trigonal Al3B5N8 [P3m1, #156]; SevenNet-l3i5 (machine-learned potential) (remark: doubtful: it includes the strain energy of another functional's geometry); energy of formation: -0.6 eV per atom
tetragonal TiGeO4 [P-421m, #113]; MACE-MPA-0 (machine-learned potential); energy of formation: -2.5 eV per atom
hexagonal manganese arsenide [P63/mmc, #194], started as wurtzite; r2SCAN (remark: not the ground state); energy of formation: -0.3 eV per atom [measured: formation enthalpy -59 kJ/mol (single crystal, 298.15 K)]
trigonal ordered Ga0.5Sc0.5N [P3m1, #156]; PET-OMAD-S (machine-learned potential); energy of formation: -1.1 eV per atom
tetragonal CuIn [P4/mmm, #123], started as Cmmm; PET-OMAD-S (machine-learned potential); energy of formation: 0.1 eV per atom
ReMoTe4 [P-6m2]; rev-vdW-DF2 (remark: doubtful); energy of formation: 0.0 eV per atom
tetragonal ordered GeSe0.25Te0.75 [P4/mmm, #123]; LAK (remark: doubtful: it includes the strain energy of another functional's geometry); energy of formation: 0.1 eV per atom
NbSiCSn [P3m1]; rev-vdW-DF2 (remark: doubtful: it includes the strain energy of another functional's geometry); energy of formation: 0.5 eV per atom